Computed values

formula; space group; method; result
Ni3Zn2B; C2/m; DFT-r2SCAN; C46 0.0 GPa
Sr2Ir5B4; Fmmm; DFT-r2SCAN; "C11 403 GPa; C12 97.8 GPa; C13 106 GPa; C22 287 GPa; C23 130 GPa; C33 403 GPa"
LiSrGaN2; C2/m; DFT-r2SCAN; "C11 196 GPa; C12 71.5 GPa; C13 56.1 GPa; C22 155 GPa; C23 40.6 GPa; C33 178 GPa"
Ta3Ir5; Cmmm; DFT-r2SCAN; "C11 524 GPa; C12 213 GPa; C13 244 GPa; C22 438 GPa; C23 242 GPa; C33 441 GPa"
La2PtSn3; Cm; DFT-r2SCAN; "C11 112 GPa; C12 58.5 GPa; C13 40.1 GPa; C22 128 GPa; C23 56.6 GPa; C33 117 GPa"
Ca4Pd5P5; Cmcm; DFT-r2SCAN; "C11 181 GPa; C12 110 GPa; C13 50.7 GPa; C22 187 GPa; C23 62.0 GPa; C33 126 GPa"
CaPdSi2; Cmcm; DFT-r2SCAN; "C11 131 GPa; C12 69.0 GPa; C13 48.1 GPa; C22 166 GPa; C23 93.1 GPa; C33 163 GPa"
TaNbWMn; P4mm; DFT-r2SCAN; "C11 397 GPa; C12 177 GPa; C13 157 GPa; C33 410 GPa; C44 71.5 GPa; C66 70.5 GPa"
CsCeCdSe3; Cmcm; r²SCAN+rVV10; "C11 58.9 GPa; C12 15.3 GPa; C13 12.6 GPa; C22 30.1 GPa; C23 9.8 GPa; C33 69.1 GPa"
RbSO4F; P-1; DFT-r2SCAN; "C24 2.3 GPa; C25 3.3 GPa; C26 3.6 GPa; C34 0.8 GPa; C35 3.4 GPa; C36 0.0 GPa"
Ca2Rh2GeSi; P4mm; DFT-r2SCAN; "C11 167 GPa; C12 61.3 GPa; C13 45.8 GPa; C33 82.0 GPa; C44 43.2 GPa; C66 91.6 GPa"
C12H19NO3; P1; r²SCAN+rVV10; "C45 -0.6 GPa; C46 1.1 GPa; C56 0.9 GPa"